Calculated properties

We ran MS-PBEl on GeTe3 (P4/mmm) and found that its volume is 29.4 Å³/atom. When KRb2Cu3P2 (R-3m) is calculated with N12, the volume is 24.5 Å³/atom. We ran PET-MAD-S 1.6 (machine-learned potential) on c-hafnium(IV) nitride (-3% uniaxial strain along [110]) (remark: without LO-TO splitting) and found that its highest-frequency Γ mode without LO–TO splitting is 683 cm-1. We ran PET-OMat-S (machine-learned potential) on La2Zn2GeSn (#187) and found that its Hill-averaged shear modulus G_H is 44.02 GPa, its Hill Young's modulus E_H is 107.2 GPa, its elastic stiffness coefficient c11 is 132.9 GPa, its elastic stiffness coefficient c12 is 37.76 GPa, its elastic stiffness coefficient c13 is 39.30 GPa and its elastic stiffness coefficient c33 is 84.02 GPa.